Simulation summary

LaPd2Ge2 (P4/nmm) / r2SCAN / 400–700 nm absorption cross section per volume of a sphere in water in the small-particle limit: 25 μm²/μm³ / 700–1350 nm absorption cross section per volume of a sphere in water in the small-particle limit: 6.4 μm²/μm³
Ag2Au2Zn (Cmc21) / r2SCAN / 400–700 nm absorption cross section per volume of a sphere in water in the small-particle limit: 25 μm²/μm³ / 700–1350 nm absorption cross section per volume of a sphere in water in the small-particle limit: 2.0 μm²/μm³